DFT results

HSE06 run on FrTlCl₃ (Fm-3m, No. 225), (110) surface plane, 11.7 Å thick finished: ionisation energy = 6.7 eV
r²SCAN run on AgCu2Sn4 (R-3m), (10-11) surface, 7.4 Å film finished: workfunction = 4.3 eV
r²SCAN run on half-Heusler YbPtSb, neutral antimony on the platinum site (SbPt), 24-atom simulation cell finished: average outward relaxation of the first-neighbor shell around the defect = 0.185 Å, greatest distance moved by any host atom = 0.239 Å
PBEsol run on RbBrCl₂ (P6₃/mmc, No. 194), substitutional tellurium on the bromine site (TeBr), sublattice concentration 1/8 finished: total magnetization of the cell = 1.002 μB, largest on-site spin moment = 0.432 μB
PBEsol run on D022 Pd₃In, substitutional beryllium on the palladium site (BePd) (site 2 of 2), sublattice concentration 1/24 finished: substitutional energy = 0.5 eV
r²SCAN+rVV10 run on scheelite-type lutetium orthovanadate (I4₁/a, No. 88), substitutional strontium on the lutetium site (Sr_Lu), sublattice concentration 1/4 finished: total magnetization of the cell = 1 μB, largest on-site spin moment = 0.171 μB
MACE-MPA-0 (machine-learned potential) run on CuPtSb (Cmce, No. 64) finished: shear modulus (VRH average) = 28.20 GPa, aggregate Young's modulus Y (VRH) = 77.65 GPa, Poisson's ratio (Hill) = 0.377, polycrystalline longitudinal sound velocity = 3.488 km/s, transverse sound velocity v_t of the polycrystalline aggregate = 1.550 km/s, Θ_D (elastic) = 198.9 K
MS-PBEl run on Ag₃SbS₂Se₂ (C2, No. 5), substitutional tellurium on the sulfur site (TeS), sublattice concentration 1/8 (remark: doubtful: it includes the strain energy of another functional's geometry) finished: substitutional energy = 0.1 eV
LDA run on Ni₆BSn₂ (Fm-3m, No. 225), neutral vacancy on the nickel sublattice (VNi), supercell size: 36 atoms, reference: pure elements (remark: doubtful: it includes the strain energy of another functional's geometry) finished: formation enthalpy = 1.2 eV
HISS run on ordered Cd₀.₂Hg₀.₈Se₀.₂Te₀.₈ (Imm2, No. 44), (010) surface plane, 9.1 Å thick (remark: doubtful: it includes the strain energy of another functional's geometry) finished: E_surf = 0.2 J/m²
r²SCAN+rVV10 run on La₂Au₃Cu (Pmm2, No. 25), substitutional cadmium on the gold site (CdAu) (next to 3 Au), sublattice concentration 1/12 finished: substitutional energy = 0.7 eV
vdW-DF2 run on Hf₅Zr₂N₂ (C2/m, No. 12), substitutional oxygen on the nitrogen site (ON), sublattice concentration 1/8 finished: N(E) within ~0.4 eV of E_F = 0.865 states/eV per atom
LAK run on Ru₅Pt₃Al₈ (Pm-3m, No. 221) finished: formation energy per atom = -1.0 eV/atom
r²SCAN run on La₅In₃ (I4/mcm, No. 140), (101) surface plane, 11.0 Å thick finished: average nearest-neighbor distance = 3.266 Å, film thickness (nucleus to nucleus) = 9.558 Å, shortest interatomic contact = 3.038 Å
DD-RSH-CAM run on ordered Ga₀.₈₇₅Al₀.₁₂₅N (P3m1, No. 156), substitutional carbon on the nitrogen site (CN) (site 6 of 8), doped with 12.5% carbon (remark: doubtful: the k-mesh, or the interpolation on it, may be too coarse) finished: calculated widest DOS gap near the Fermi level E_F = 1.205 eV, total magnetization of the cell = 0.120 μB, largest on-site spin moment = 0.067 μB
r²SCAN+D3(BJ) run on Ga₃TeSeS (Cm, No. 8), atomically thin sheet, 2L finished: energy of cleavage = 0.3 J/m²
HSE06 run on ordered AlP₀.₆As₀.₄ (C2, No. 5), (100) surface plane, 8.8 Å thick finished: calculated band gap = 1.1 eV
N12 run on MgGd₃AlS₇ (P6₃, No. 173) finished: calculated widest DOS gap near the Fermi level E_F = 0.721 eV, calculated HOMO-LUMO gap = 0.721 eV
r²SCAN run on GeCr₂VSe₆ (R3, No. 146), neutral interstitial hydrogen atom (Hᵢ), 40-atom simulation cell (remark: doubtful: the result may have an error that comes from the set-up or the analysis) finished: largest on-site spin moment = 3.053 μB
HSE06 run on SrRuSi₃ (I4mm, No. 107), neutral vacancy on the silicon sublattice (VSi) (4-fold site), supercell size: 25 atoms, reference: pure elements (remark: doubtful: it includes the strain energy of another functional's geometry) finished: formation enthalpy = 2.2 eV
r²SCAN run on Fe₃PtNi₄ (R-3m, No. 166), neutral iron on the platinum site (FePt), 32-atom simulation cell finished: N(E) within ~0.4 eV of E_F = 0.773 states/eV per atom, spin polarisation in the vicinity of the Fermi level = -67.42 %, total magnetization of the cell = 51.61 μB, largest on-site spin moment = 3.088 μB
AM05 run on InGa₅AlAs₇ (R3m, No. 160), neutral vacancy on the gallium sublattice (VGa) (site 1 of 5), 42-atom simulation cell finished: largest on-site spin moment = 0.234 μB
PET-OMat-S (machine-learned potential) run on MgZrCo2 (Fm-3m), (110) surface, 6.5 Å film finished: E_surf = 1.8 J/m²
PBEsol run on SrLaO (P-1, No. 2), neutral vacancy on the strontium sublattice (VSr) (12-fold site), 36-atom simulation cell finished: N(E) within ~0.4 eV of E_F = 1.010 states/eV per atom